Computed values

Boltzmann equation in r2SCAN predicts that Rb3BS3 (space group P21/c) has a fraction of the phonon thermal conductivity carried by interband tunneling at 300 K (r2SCAN BTE) of 42.01 %, a ratio of largest to smallest principal lattice thermal conductivity at 300 K from the phonon Boltzmann equation at the r²SCAN level of 1.45, a minimum principal component of κph(300 K) from the BTE at the r²SCAN level of 0.38 W/(m·K), a mean fractional phonon linewidth at T = 300 K from r²SCAN Boltzmann transport calculations of 6.82 % and a directionally averaged lattice contribution to the thermal conductivity at 300 K (DFT, r2SCAN) of 0.46 W/(m·K).
Boltzmann equation in r2SCAN predicts that SrCa2Y6O12 (space group P-6, hexagonal) has a fraction of the phonon thermal conductivity carried by interband tunneling at 300 K (r2SCAN BTE) of 36.65 %, a ratio of largest to smallest principal lattice thermal conductivity at 300 K from the phonon Boltzmann equation at the r²SCAN level of 2.23, a minimum principal component of κph(300 K) from the BTE at the r²SCAN level of 1.28 W/(m·K), a mean fractional phonon linewidth at T = 300 K from r²SCAN Boltzmann transport calculations of 6.17 % and a directionally averaged lattice contribution to the thermal conductivity at 300 K (DFT, r2SCAN) of 1.81 W/(m·K).
Boltzmann equation in r2SCAN+rVV10 gives Mg2In2SeS4 (space group P-3m1) a fraction of the phonon thermal conductivity carried by interband tunneling at 300 K (r2SCAN BTE) of 2.46 %, a ratio of largest to smallest principal lattice thermal conductivity at 300 K from the phonon Boltzmann equation at the r²SCAN level of 5.61, a minimum principal component of κph(300 K) from the BTE at the r²SCAN level of 1.61 W/(m·K), a mean fractional phonon linewidth at T = 300 K from r²SCAN Boltzmann transport calculations of 2.27 % and a directionally averaged κL at 300 K (r2SCAN, with vdW corrections for layers and chains) of 6.56 W/(m·K).
Boltzmann equation in r2SCAN gives Dy5Ru2Te2 (space group Cmce, orthorhombic) a fraction of the phonon thermal conductivity carried by interband tunneling at 300 K (r2SCAN BTE) of 40.00 % and a mean phonon Γ/ω (r2SCAN, 300 K) of 6.5 %.
Boltzmann equation in r2SCAN predicts that Ca3BN3 (space group P4/mmm, tetragonal) has a fraction of the phonon thermal conductivity carried by interband tunneling at 300 K (r2SCAN BTE) of 2.07 %, a ratio of largest to smallest principal lattice thermal conductivity at 300 K from the phonon Boltzmann equation at the r²SCAN level of 2.57, a minimum principal component of κph(300 K) from the BTE at the r²SCAN level of 5.15 W/(m·K), a mean fractional phonon linewidth at T = 300 K from r²SCAN Boltzmann transport calculations of 1.60 % and a lattice thermal conductivity (κxx + κyy + κzz)/3 at 300 K (r2SCAN, BTE) of 10.54 W/(m·K).
Boltzmann equation in r2SCAN gives CuHg2GaS4 (space group I-4, tetragonal) a fraction of the phonon thermal conductivity carried by interband tunneling at 300 K (r2SCAN BTE) of 10.47 %, a ratio of largest to smallest principal lattice thermal conductivity at 300 K from the phonon Boltzmann equation at the r²SCAN level of 1.08, a minimum principal component of κph(300 K) from the BTE at the r²SCAN level of 0.92 W/(m·K), a mean fractional phonon linewidth at T = 300 K from r²SCAN Boltzmann transport calculations of 3.68 % and a lattice thermal conductivity (κxx + κyy + κzz)/3 at 300 K (r2SCAN, BTE) of 0.97 W/(m·K).
Boltzmann equation in r2SCAN predicts that Rb2Mg2S3 (space group C2/m, monoclinic) has a fraction of the phonon thermal conductivity carried by interband tunneling at 300 K (r2SCAN BTE) of 8.17 %, a ratio of largest to smallest principal lattice thermal conductivity at 300 K from the phonon Boltzmann equation at the r²SCAN level of 3.06, a minimum principal component of κph(300 K) from the BTE at the r²SCAN level of 0.74 W/(m·K), a mean fractional phonon linewidth at T = 300 K from r²SCAN Boltzmann transport calculations of 3.93 % and a lattice thermal conductivity (κxx + κyy + κzz)/3 at 300 K (r2SCAN, BTE) of 1.47 W/(m·K).
Boltzmann equation in r2SCAN gives K3Cu3P2 (space group R-3m, rhombohedral) a fraction of the phonon thermal conductivity carried by interband tunneling at 300 K (r2SCAN BTE) of 14.73 %, a ratio of the largest to the smallest principal lattice thermal conductivity at 300 K calculated with r2SCAN of 1.18, a lattice thermal conductivity along the least conductive direction at 300 K (r2SCAN) of 1.06 W/(m·K), a mean phonon Γ/ω (r2SCAN, 300 K) of 3.8 % and a lattice thermal conductivity (κxx + κyy + κzz)/3 at 300 K (r2SCAN, BTE) of 1.18 W/(m·K).
Boltzmann equation in r2SCAN predicts that KBaPO4 (space group Pnma, orthorhombic) has a fraction of the phonon thermal conductivity carried by interband tunneling at 300 K (r2SCAN BTE) of 25.00 %, a ratio of largest to smallest principal lattice thermal conductivity at 300 K from the phonon Boltzmann equation at the r²SCAN level of 1.15, a minimum principal component of κph(300 K) from the BTE at the r²SCAN level of 1.08 W/(m·K), a mean fractional phonon linewidth at T = 300 K from r²SCAN Boltzmann transport calculations of 3.90 % and a directionally averaged lattice contribution to the thermal conductivity at 300 K (DFT, r2SCAN) of 1.18 W/(m·K).
Boltzmann equation in r2SCAN predicts that ordered Mg0.75Zn0.25S (space group I-42m, tetragonal) has a fraction of the phonon thermal conductivity carried by interband tunneling at 300 K (r2SCAN BTE) of 1.22 %, a ratio of largest to smallest principal lattice thermal conductivity at 300 K from the phonon Boltzmann equation at the r²SCAN level of 1.09, a lattice thermal conductivity along the least conductive direction at 300 K (r2SCAN) of 15.2 W/(m·K), a mean fractional phonon linewidth at T = 300 K from r²SCAN Boltzmann transport calculations of 0.76 % and a lattice thermal conductivity (κxx + κyy + κzz)/3 at 300 K (r2SCAN, BTE) of 16.15 W/(m·K).
Boltzmann equation in r2SCAN+rVV10 predicts that K2SnO3 (space group Pnma, orthorhombic) has a fraction of the phonon thermal conductivity carried by interband tunneling at 300 K (r2SCAN BTE) of 23.30 %, a ratio of largest to smallest principal lattice thermal conductivity at 300 K from the phonon Boltzmann equation at the r²SCAN level of 2.32, a minimum principal component of κph(300 K) from the BTE at the r²SCAN level of 1.07 W/(m·K), a mean fractional phonon linewidth at T = 300 K from r²SCAN Boltzmann transport calculations of 5.11 % and a lattice thermal conductivity (κxx + κyy + κzz)/3 at 300 K (r2SCAN, BTE) of 1.65 W/(m·K).
Boltzmann equation in r2SCAN+rVV10 predicts that luzonite-type In0.75Ga0.25As (space group P-43m, cubic) has a fraction of the phonon thermal conductivity carried by interband tunneling at 300 K (r2SCAN BTE) of 0.90 %, a ratio of largest to smallest principal lattice thermal conductivity at 300 K from the phonon Boltzmann equation at the r²SCAN level of 1.00, a minimum principal component of κph(300 K) from the BTE at the r²SCAN level of 18.07 W/(m·K), an average frequency-normalised phonon broadening at 300 K from r2SCAN including dispersion interactions of 1.0 % and a lattice thermal conductivity (κxx + κyy + κzz)/3 at 300 K (r2SCAN, BTE) of 18.07 W/(m·K). As measured, In0.75Ga0.25As (alloy, F-43m) has a thermal conductivity of 0.08 W/(cm K) (polycrystal, 300 K).
Boltzmann equation in r2SCAN gives SmAgSe2 (space group P-421m) a fraction of the phonon thermal conductivity carried by interband tunneling at 300 K (r2SCAN BTE) of 13.08 %, a ratio of largest to smallest principal lattice thermal conductivity at 300 K from the phonon Boltzmann equation at the r²SCAN level of 1.07, a minimum principal component of κph(300 K) from the BTE at the r²SCAN level of 1.17 W/(m·K), a mean phonon Γ/ω (r2SCAN, 300 K) of 5.0 % and a lattice thermal conductivity (κxx + κyy + κzz)/3 at 300 K (r2SCAN, BTE) of 1.19 W/(m·K).
Boltzmann equation in r2SCAN gives YTa3O9 (space group P2_1/m, monoclinic) a fraction of the phonon thermal conductivity carried by interband tunneling at 300 K (r2SCAN BTE) of 10.06 %, a ratio of largest to smallest principal lattice thermal conductivity at 300 K from the phonon Boltzmann equation at the r²SCAN level of 1.86, a lattice thermal conductivity along the least conductive direction at 300 K (r2SCAN) of 4.40 W/(m·K), a mean fractional phonon linewidth at T = 300 K from r²SCAN Boltzmann transport calculations of 2.21 % and a lattice thermal conductivity (κxx + κyy + κzz)/3 at 300 K (r2SCAN, BTE) of 5.87 W/(m·K).
Boltzmann equation in r2SCAN+rVV10 gives CaB2C6 (space group Fmm2, orthorhombic) a fraction of the phonon thermal conductivity carried by interband tunneling at 300 K (r2SCAN BTE) of 0.92 %, a ratio of largest to smallest principal lattice thermal conductivity at 300 K from the phonon Boltzmann equation at the r²SCAN level of 7.22, a minimum principal component of κph(300 K) from the BTE at the r²SCAN level of 11.06 W/(m·K), a mean fractional phonon linewidth at T = 300 K from r²SCAN Boltzmann transport calculations of 0.97 % and a r²SCAN+rVV10 κl,avg at T = 300 K of 53.3 W/(m·K).
Boltzmann equation in r2SCAN gives Lu3AlO6 (space group R-3) a fraction of the phonon thermal conductivity carried by interband tunneling at 300 K (r2SCAN BTE) of 3.56 %, a ratio of largest to smallest principal lattice thermal conductivity at 300 K from the phonon Boltzmann equation at the r²SCAN level of 1.13, a minimum principal component of κph(300 K) from the BTE at the r²SCAN level of 10.62 W/(m·K), a mean fractional phonon linewidth at T = 300 K from r²SCAN Boltzmann transport calculations of 1.49 % and a directionally averaged lattice contribution to the thermal conductivity at 300 K (DFT, r2SCAN) of 11.52 W/(m·K).
Boltzmann equation in r2SCAN predicts that CdAlSbTe (space group R3m, rhombohedral) has a fraction of the phonon thermal conductivity carried by interband tunneling at 300 K (r2SCAN BTE) of 0.50 %, a ratio of largest to smallest principal lattice thermal conductivity at 300 K from the phonon Boltzmann equation at the r²SCAN level of 1.40, a minimum principal component of κph(300 K) from the BTE at the r²SCAN level of 7.00 W/(m·K), a mean fractional phonon linewidth at T = 300 K from r²SCAN Boltzmann transport calculations of 0.86 % and a directionally averaged lattice contribution to the thermal conductivity at 300 K (DFT, r2SCAN) of 8.86 W/(m·K).
Boltzmann equation in r2SCAN gives Sr6HfO8 (space group Fm-3m) a fraction of the phonon thermal conductivity carried by interband tunneling at 300 K (r2SCAN BTE) of 6.79 %, a ratio of largest to smallest principal lattice thermal conductivity at 300 K from the phonon Boltzmann equation at the r²SCAN level of 1.00, a minimum principal component of κph(300 K) from the BTE at the r²SCAN level of 4.83 W/(m·K), a mean fractional phonon linewidth at T = 300 K from r²SCAN Boltzmann transport calculations of 2.74 %, a lattice thermal conductivity (κxx + κyy + κzz)/3 at 300 K (r2SCAN, BTE) of 4.83 W/(m·K) and an average lattice thermal conductivity at 300 K for a grain size of 20 nm (r2SCAN) of 2.05 W/(m·K).
Boltzmann equation in r2SCAN+rVV10 predicts that Hg2BeTe3 (space group Cmc2_1, orthorhombic) has a fraction of the phonon thermal conductivity carried by interband tunneling at 300 K (r2SCAN BTE) of 12.00 %, a ratio of largest to smallest principal lattice thermal conductivity at 300 K from the phonon Boltzmann equation at the r²SCAN level of 1.23, a minimum principal component of κph(300 K) from the BTE at the r²SCAN level of 0.64 W/(m·K), a mean fractional phonon linewidth at T = 300 K from r²SCAN Boltzmann transport calculations of 4.60 % and a r²SCAN+rVV10 κl,avg at T = 300 K of 0.70 W/(m·K).
Boltzmann equation in r2SCAN+rVV10 gives CdGaSbS (space group R3m) a fraction of the phonon thermal conductivity carried by interband tunneling at 300 K (r2SCAN BTE) of 0.46 %, a ratio of largest to smallest principal lattice thermal conductivity at 300 K from the phonon Boltzmann equation at the r²SCAN level of 1.17, a minimum principal component of κph(300 K) from the BTE at the r²SCAN level of 10.86 W/(m·K), a mean fractional phonon linewidth at T = 300 K from r²SCAN Boltzmann transport calculations of 0.98 % and a lattice thermal conductivity (κxx + κyy + κzz)/3 at 300 K (r2SCAN, BTE) of 12.12 W/(m·K).
Boltzmann equation in r2SCAN predicts that MgAs4 (space group P4_12_12, tetragonal) has a fraction of the phonon thermal conductivity carried by interband tunneling at 300 K (r2SCAN BTE) of 5.16 %, a ratio of largest to smallest principal lattice thermal conductivity at 300 K from the phonon Boltzmann equation at the r²SCAN level of 1.33, a minimum principal component of κph(300 K) from the BTE at the r²SCAN level of 2.45 W/(m·K), a mean fractional phonon linewidth at T = 300 K from r²SCAN Boltzmann transport calculations of 1.26 % and a directionally averaged lattice contribution to the thermal conductivity at 300 K (DFT, r2SCAN) of 2.99 W/(m·K).
Boltzmann equation in r2SCAN predicts that K2CuP (space group Cmcm, orthorhombic) has a fraction of the phonon thermal conductivity carried by interband tunneling at 300 K (r2SCAN BTE) of 10.19 %, a ratio of largest to smallest principal lattice thermal conductivity at 300 K from the phonon Boltzmann equation at the r²SCAN level of 1.31, a minimum principal component of κph(300 K) from the BTE at the r²SCAN level of 1.52 W/(m·K), a mean fractional phonon linewidth at T = 300 K from r²SCAN Boltzmann transport calculations of 3.17 % and a directionally averaged lattice contribution to the thermal conductivity at 300 K (DFT, r2SCAN) of 1.75 W/(m·K).
Boltzmann equation in r2SCAN+rVV10 predicts that NbSe2Cl2 (space group P-1) has a fraction of the phonon thermal conductivity carried by interband tunneling at 300 K (r2SCAN BTE) of 1.92 %, a ratio of largest to smallest principal lattice thermal conductivity at 300 K from the phonon Boltzmann equation at the r²SCAN level of 7.30, a minimum principal component of κph(300 K) from the BTE at the r²SCAN level of 1.06 W/(m·K), a mean fractional phonon linewidth at T = 300 K from r²SCAN Boltzmann transport calculations of 1.42 % and a lattice thermal conductivity (κxx + κyy + κzz)/3 at 300 K (r2SCAN, BTE) of 4.61 W/(m·K).
Boltzmann equation in r2SCAN predicts that Ba2ZnO3 (space group C2/c, monoclinic) has a fraction of the phonon thermal conductivity carried by interband tunneling at 300 K (r2SCAN BTE) of 20.45 %, a ratio of largest to smallest principal lattice thermal conductivity at 300 K from the phonon Boltzmann equation at the r²SCAN level of 1.23, a minimum principal component of κph(300 K) from the BTE at the r²SCAN level of 1.79 W/(m·K), a mean fractional phonon linewidth at T = 300 K from r²SCAN Boltzmann transport calculations of 4.06 %, a lattice thermal conductivity (κxx + κyy + κzz)/3 at 300 K (r2SCAN, BTE) of 1.95 W/(m·K) and an average lattice thermal conductivity at 300 K for a grain size of 20 nm (r2SCAN) of 1.11 W/(m·K).